A surface O atom (bonded to 2 Al, and to Mo of the adsorbate; 0.4 Å above the adsorbate-free surface's top heavy atom) beside reacted MoF6 (split into F4Mo (on Al and O) and 2 × F (on Al)) on bare, unpassivated (0001) surface of the α polymorph of Al2O3 (at a coverage of 0.73/nm²) was studied in r²SCAN on r²SCAN+rVV10 geometries (remark: other products may be lower; less sure, as electrons probably drifted into a level that the hole pulls down), where its final-state Bader charge of O, including the core-hole charge equals -0.79 e.
Within r²SCAN on r²SCAN+rVV10 geometries, an O atom (in a molecule with no bond to the surface; bonded to C; accepting 2 H bonds from O) of intact adsorbed CF3COOH on α-cristobalite SiO2(101) with 4.9 single silanols per nm² (coverage 0.61 per nm²) is found to have a Bader charge on O in the ground state of -1.20 e, a final-state Bader charge of O, including the core-hole charge of -0.68 e and a change in adsorbate Bader electron population from the ground state to the core-hole state (overestimates electron transfer) of 0.10.
Within r2SCAN, the Sn(Hf)–O(i) center in monoclinic hafnium oxide (charge -2, atom: O with 3 Hf at 2.06 to 2.19 Å and 5 O at 2.36 to 2.60 Å, part of the defect) is found to have a ground-state Bader charge of O of -1.28 e.
The Sn(Ga)–V(Ga) center in monoclinic IGZO (P2/m) (Ga and Zn ordered in rows, charge -2, atom: O with 2 Zn at 1.91 Å and 1 Sn at 1.98 Å, 2.0 Å from the defect) was studied in r2SCAN, where its ground-state Bader charge of O equals -1.25 e and its defect-induced change in the Bader charge on oxygen equals 0.05 e.